Computed values

## Si2N2O in Cmc2_1, orthorhombic, antisite oxygen on the nitrogen sublattice, net spin 0 μB at charge -1 and 1 μB at charge -2, in a metastable form at charge -2
DD-r2SCAN results
remark: one charge is never the lowest (negative U); the carrier changes its orbital on the way; such barriers missed their lab check, and real ones can be far lower
height of the crossing point above the initial-state minimum in the configuration coordinate diagram, electron capture at q = -1: 0.23 eV
nonradiative electron capture barrier in the Marcus approximation, charge state -1 before capture: 0.22 eV

## diamond cubic Si in Fd-3m, Ge on Si's site next to S on Si's site, net spin 0 μB at charge +2 and 1 μB at charge +1
DD-r2SCAN results
remark: such values missed their lab check
vertical luminescence energy for conduction-band electron capture, initial defect charge +2: 0.64 eV
vertical absorption energy for exciting an electron from the defect at charge +1 to the conduction band: 0.90 eV
vertical luminescence energy for valence-band hole capture, initial defect charge +1: 0.25 eV
vertical hole photoionization energy of the defect in charge state +2: 0.51 eV

## wurtzite InN, indium vacancies, charge -3
PBEsol (partly with r2SCAN force constants) + T-matrix results
remark: not checked against measurements; the defect's scattering is probably a little low; a charged defect's resonance can depend on the cell's size; the host's gap nearly or wholly closes in this functional; a lower structure may have been missed; this charge state may not be the stable one
lowest resonant phonon-scattering frequency, sharp or broad, from the scattering phase shifts: 2.4 THz

## the reactant complex of the gas-phase abstraction RuH2(PF3)4 + Cl → RuH(PF3)4 + HCl, doublet
ωB97M-V//ωB97X-D3(BJ) results
remark: not checked against measurements
enthalpy change from the free reactants at 298 K: -47.7 kJ/mol

## zircon-type HfSiO4, phosphorus atom occupying a silicon lattice site neighboring a titanium atom occupying a hafnium lattice site, charge +1, C2v symmetry, local vibrational mode: the only one
DFT (r2SCAN) results
remark: its lab check passed, but had no case like this; may lie within the host's longitudinal optical band
wave number within the harmonic approximation: 1133 cm^-1

## interstitial O near the interface of Al2O3 on Al0.25Ga0.75N(0001), 0.9 Å into the amorphous Al2O3 from interface 1, the Ga face, (0001), of Al0.25Ga0.75N against Al2O3, bonded to 3 Al at charge +1, bonded to 3 Al at charge -2, Fermi level at the VBM of Al0.25Ga0.75N, against O2 molecules
DFT (r2SCAN) results
remark: one site in one model; the defect moves or rebonds away from this site; its depth differs with its charge; not checked against measurements
defect formation energy in charge state +1: 0.71 eV

## bare AlN(10-10), reaction AsH3(g) → AsH2* + H* (dissociative adsorption; AsH2 goes to the Al atom and H to the N atom) at two bonded surface atoms (bare Al and bare N), 1.23 nm² cell
r2SCAN+rVV10 results
remark: charges from the smooth valence density
combined Bader charge of the gas-phase-derived atoms at the saddle point: -0.11 e
net Bader charge on the gas-derived atoms with the products adsorbed: -0.28 e

## hydroxylated monoclinic HfO2(-111) surface (2.3 terminal OH/nm², 2.3 bridging OH/nm²), C atom (bonded to 3 H and C; 1.6 Å above the adsorbate-free surface's top heavy atom) of intact adsorbed Hf(NEt2)4, coverage 0.57 per nm²
r2SCAN ΔSCF on r2SCAN+rVV10 geometries results
remark: its lab check passed, but had no case like this; at best metastable, as a reacted form is lower
C 1s binding energy (referenced to the vacuum level of the adsorbate-free surface, calibrated to one measured line): 289.74 eV